## gaseous RuO2(OH), name: hydroxodioxoruthenium
ωB97X-D3(BJ) results
distance from the Ru centre to the nearest ligand O atom: 1.648 Å
longest Ru(center)–O(ligand) distance: 1.853 Å
O-Ru-O bond angle (min.): 115 degrees
θ_max(O–Ru–O): 127 degrees